{"formula": "WSnS2Se2", "case": "sheet", "xc": "r2SCAN", "a-axis lattice constant [Å]": 3.395, "unit cell dimension b [Å]": 6.511, "distance between the outermost atomic planes [Å]": 3.216}
{"formula": "MnKRbF₆", "sg": "F4̄3m", "xc": "vdW-DF-C09", "maximum local spin moment [Bohr magnetons]": 2.596}
{"formula": "BeCd₃Te₄", "sg": "No. 215", "case": "substitutional silver impurity at the beryllium site, 1 of 4 replaced", "xc": "r2SCAN", "a-axis lattice constant [Å]": 6.369, "mean dopant–neighbour distance over the 4 closest atoms [Å]": 2.772, "atomic volume change ΔΩ/Ω_0 [%]": 1.859}
{"formula": "MgCd3STe3", "sg": "P3m1", "case": "(11-20) surface, 6.7 Å film", "xc": "HSE06", "calculated lowest direct band-gap energy E_dir [eV]": 2.709}
{"formula": "IrRu₂ (101̄0) surface", "sg": "P3̄m1", "case": "7.0-Å-thick slab", "xc": "PBEsol", "calculated E_gap [eV]": 0.0}
{"formula": "NbCoB2", "sg": "Pnma", "xc": "rMS-RPBEl", "average DOS within approximately ±0.4 eV of the Fermi level [states/eV per atom]": 0.507}
{"formula": "Co₆NbTi", "sg": "Fm3̄m", "case": "Hf dopant on a Ti site (HfTi), 1 out of 4", "xc": "r2SCAN", "a-axis lattice constant [Å]": 7.175, "mean dopant–neighbour distance over the 12 closest atoms [Å]": 2.587, "atomic volume change ΔΩ/Ω_0 [%]": 1.252}
{"formula": "Mo₂W₃Nb", "sg": "P4/mmm", "xc": "rev-vdW-DF2", "remark": "doubtful: it includes the strain energy of another functional's geometry", "E_f [eV atom⁻¹]": -0.1}
{"formula": "InAl4P2Sb3", "sg": "Cm", "xc": "optB88-vdW", "hole effective mass (harmonic mean over directions) [m0]": 0.345}
{"formula": "CsBH₄ (001) surface", "sg": "F4̄3m", "case": "14.4-Å-thick slab", "xc": "HLE17", "calculated E_gap [eV]": 7.1}
{"formula": "LiAg2BiCl6", "sg": "R3", "case": "neutral Ag vacancy (site 1 of 2), 30-atom cell", "xc": "LDA", "remark": "doubtful", "total spin magnetic moment of the cell [Bohr magnetons]": 0.005, "maximum local spin moment [Bohr magnetons]": 0.001}
{"formula": "ZnRhIrTa", "sg": "I4̄m2", "case": "neutral Ta monovacancy (VTa), 32-atom cell, μ_i = μ_i(pure element)", "xc": "r2SCAN+SOC", "remark": "doubtful: it includes the strain energy of another functional's geometry", "formation energy E_f [eV]": 3.9}
{"formula": "Cr2CoGaO6", "sg": "R3", "xc": "PBEsol", "elastic stiffness coefficient c13 [GPa]": 176.1, "elastic stiffness coefficient c33 [GPa]": 338.2, "elastic stiffness coefficient c44 [GPa]": 121.5, "maximum local spin moment [Bohr magnetons]": 2.456, "Voigt-Reuss-Hill Poisson ratio ν_VRH": 0.307}
{"formula": "NbTa₄Ti₃C₄", "sg": "P3m1", "xc": "HSE06", "E_f [eV atom⁻¹]": -0.8}
{"formula": "PdRaO₂", "sg": "Cmcm", "xc": "HSE06", "calculated max. energy gap near E_F [eV]": 2.542, "calculated HOMO-LUMO gap [eV]": 2.542}
{"formula": "BaCuBiTe3", "sg": "P-1", "case": "Sb substituting for Bi, 1 in 6", "xc": "MACE-MPA-0 (machine-learned potential)", "substitutional energy [eV]": 0.3}